DFT results

Crystal & Space group & Method & Result \\
\hline
tetragonal BeCdSe2 & I-42d, No. 122 & DFT (r2SCAN) & mean Bader charge (Cd) 0.81 e; mean Bader charge (Be) 1.64 e; mean Bader charge (Se) -1.22 e \\
triclinic BaN4 & P-1, No. 2 & DFT (r2SCAN) & shear modulus 18.2 GPa; Young's modulus 47.5 GPa; Poisson ratio 0.31; density 3.88 g/cm³; hydrostatic bulk modulus 39.5 GPa; universal anisotropy index 2.1 \\
rhombohedral In2AgMgSc4 & R-3m, No. 166 & DFT (r2SCAN) & net magnetic moment 0.03 μB per atom \\
orthorhombic Ba5Sb2AsO & Cmc21, No. 36 & r²SCAN+rVV10 & energy above hull 78 meV/atom; cohesive energy 4.14 eV/atom; density 5.39 g/cm³; formation energy with spin-orbit coupling -1.626 eV/atom \\
tetragonal Zn4Au2Rh & I4/mmm, No. 139 & DFT (r2SCAN) & interband ε2 (0.5 eV) 94; interband ε2 (0.75 eV) 41; interband ε2 (1 eV) 24; interband ε2 (1.25 eV) 14; interband ε2 (1.5 eV) 11; interband ε2 (2 eV) 6.7 \\
monoclinic GaCd2CuS4 & Cm, No. 8 & DFT (r2SCAN) & field gradient Vzz (Cu) 3.33 ×10²¹ V/m²; field gradient's asymmetry (Cu) 0.64; quadrupole coupling size (Cu) 17.7 MHz; highest NQR line (Cu) 9.45 MHz; field gradient Vzz (Ga) -4.74 ×10²¹ V/m²; field gradient's asymmetry (Ga) 0.39 \\
hexagonal Mo3ThCdO12 & P63/m, No. 176 & r²SCAN shifted to the HSE06 gap & refractive index at long wavelengths 2.00; electronic permittivity 4.02; refractive index at 589 nm 2.05; birefringence at long wavelengths 0.026; birefringence at 589 nm 0.028; Abbe number 29 \\
monoclinic Al2Zn6Ag & C2/m, No. 12 & DFT (r2SCAN) & elastic constant (C11) 78.1 GPa; elastic constant (C12) 69.0 GPa; elastic constant (C13) 47.9 GPa; elastic constant (C22) 131 GPa; elastic constant (C23) 62.0 GPa; elastic constant (C33) 205 GPa \\
Ba2Pt6GaB & R-3m & DFT (r2SCAN) & mean interband ε2 from 800 to 2500 nm 25 \\
triclinic C8H14Cl4O5Sn2 & P-1, No. 2 & r²SCAN+rVV10 & mean Bader charge (Sn) 2.08 e; mean Bader charge (H) 0.06 e; mean Bader charge (C) 0.30 e; mean Bader charge (O) -1.29 e; mean Bader charge (Cl) -0.22 e \\
monoclinic Ni3Ca2Ba2C5 & C2/m, No. 12 & DFT (r2SCAN) & plasma frequency 1.39 eV; rms Fermi velocity 2.86 ×10⁵ m/s; resistivity times mean free path 76.1 ×10⁻¹⁶ Ω m²; lowest plasma frequency 0.67 eV; highest plasma frequency 1.83 eV; resistivity times mean free path along best axis 44.4 ×10⁻¹⁶ Ω m² \\
VNi5Pt6 & Cmmm & DFT (r2SCAN) & nearest neighbours (Ni–Pt) 2.59 Å; nearest neighbours (V–Pt) 2.60 Å \\
orthorhombic Ga8Cu3La3 & Immm, No. 71 & DFT (r2SCAN) & permittivity at 633 nm (ε1) -1.1; permittivity at 633 nm (ε2) 30 \\
monoclinic Al7Cu4Mg3 & C2/m, No. 12 & DFT (r2SCAN) & width of hyperbolic range 0.00 eV; mean interband ε2 from 800 to 2500 nm 63 \\
monoclinic Y4AsS2 & C2/m, No. 12 & DFT (r2SCAN) & wavelength (dip in reflectance) 440 nm; reflectance (dip in reflectance) 30 % \\
monoclinic PdFeBi2O6 & P21/c, No. 14 & r²SCAN+U shifted to the HSE06 gap & computed onset above band gap 0.20 eV; onset of direct absorption at 10 per μm 2.38 eV; direct absorption at 589 nm 5.6 per μm; efficiency of an ideal solar cell 0.5 μm thick by direct absorption 23.1 % \\